* Mg-Bi compound Mg<sub>2</sub>Bi (#38), (010) surface, t<sub>film</sub> = 5.3 Å: PBEsol density of states within about 0.2 eV of the Fermi energy 0.421 states/eV per atom